Simulation summary

* Ca3MgGe8O20 (Pm): r2SCAN (remark: doubtful) harmonic average of the effective mass of holes over crystal directions 2.620 m_0
* Sn2VTaSe8 (P-1): PBEsol+DMFT largest persistent d-electron local moment in the paramagnet 1.812 Bohr magnetons, maximum equal-time d-shell moment 2.326 Bohr magnetons
* Ni3Cu3Sb2 (Fmmm): r2SCAN ΔE_f 0.01 eV atom⁻¹
* PdRhIr (P-3m1): BEEF-vdW calculated bandgap energy 0.00 eV
* FeZr3 (Cmcm), (100) facet, 8.1 Å slab: HSEsol calculated bandgap energy 0.00 eV
* Cu2Ca2Si (C2/c): LDA electronic DOS in a window of about ±0.2 eV centered on the Fermi energy 0.354 states/eV per atom
* GaBiSe3 (P21/m): LDA calculated bandgap energy 0.30 eV
* BaO (P63/mmc), (10-10) facet, 15.6 Å slab: HSE06 IP 3.50 eV [measured: BaO (Fm-3m): ionisation energy = 5 eV (photoemission threshold)]